Simulation summary

When the etch step (*Si)2SiF2 + Br2(g) → (*Si)SiBrF2 + *SiBr (Br2 breaking the Si-Si back bond; once the site has reacted with 1 F2) on Si(100)(2×1) with two F atoms per dimer (one on each Si) (1.18 nm² cell) is calculated with transition-state theory on RPBE//r2SCAN+rVV10 (remark: r2SCAN+rVV10 missed its lab check on barriers; a lower path may exist), the log10 of the rate of crossing the barrier in s⁻¹ (from the gas at 1 Torr, per free site, 25 °C) is -15.8, the log10 of the rate of crossing the barrier in s⁻¹ (from the gas at 1 Torr, per free site, 250 °C) is -8.2 and the log10 of the rate of crossing the barrier in s⁻¹ (from the gas at 1 Torr, per free site, 600 °C) is -4.0.